Simulation summary

C9H15BN8 (space group P-1) was studied in r2SCAN+rVV10, where its per-atom electron population of the occupied N(2p) states equals 3.4 and its mean energy of the filled nitrogen 2p states measured from the valence band edge equals -3.93 eV.